Task: estimate the PBE result for Pb_Ta in cubic ScTaMo₄ (space group F-43m) (1 in every 4 substituted).
Answer: lattice parameter a 7.529 angstrom, average distance from the impurity site to the 16 nearest atoms 3.187 angstrom and per-atom volume change ΔV/V0 1.131 %

Q: What does AM05 give for the (010) facet of orthorhombic ordered PtGe₀.₅Si₀.₅ (space group Pmn2₁) (11.6 Å thick film) (remark: doubtful: it includes the strain energy of another functional's geometry)?
A: The E_surf is 1.39 J/m².

Q: What does PBE give for a (111)-oriented film of molybdenum (ca. 13 Å thick, outermost molybdenum exchanged for indium)?
A: The work function φ is 4.39 eV.

Q: What does r2SCAN give for a 2D form of orthorhombic ordered GeS₀.₅Se₀.₅ (space group Pmc2₁) (1L)?
A: The CBM depth below vacuum is 3.27 eV.

Task: estimate the WC result for a neutral Si-on-Co antisite in fluorite-type CoSi2 (space group Fm-3m) (24-atom cell, Si-rich) (remark: doubtful: it includes the strain energy of another functional's geometry).
Answer: E_form 0.47 eV

Task: estimate the PBEsol result for the (110) facet of tetragonal YPtCd (space group I4mm) (5.2 Å thick film).
Answer: average nearest-neighbour interatomic distance 2.770 angstrom, height difference between the highest and lowest nuclei in the film 2.781 angstrom and shortest nearest-neighbor distance 2.742 angstrom

Q: What does PBEsol+D3 give for neutral S_Si in tetragonal silicon disulfide (space group I-42d) (24-atom simulation cell, Si-rich chemical potentials) (remark: doubtful: it includes the strain energy of another functional's geometry)?
A: The E_form is 4.97 eV.

Task: estimate the PBE result for the (010) facet of monoclinic ordered CuIn₀.₅Al₀.₅O₂ (space group C2/m) (7.7 Å thick film).
Answer: theoretical VBM–CBM gap 0.27 eV

Task: estimate the PET-OMat-S (machine-learned potential) result for SrPtIn2 (space group Cmcm).
Answer: volume 25.2 Å³ per atom

Task: estimate the LDA result for the (11-20) surface of InAlAsSb (space group R3m) (5.9 Å film).
Answer: E_surf 0.66 J/m²

Q: What does LDA give for rhombohedral ordered InSe₀.₅S₀.₅ (space group R3m) (remark: doubtful: it includes the strain energy of another functional's geometry)?
A: The ΔHf is -0.53 eV/atom.

Q: What does AM05 give for the (100) facet of monoclinic Ta₂WMo₂ (space group C2/m) (13.0 Å thick film) (remark: doubtful: it includes the strain energy of another functional's geometry)?
A: The E_surf is 3.41 J/m².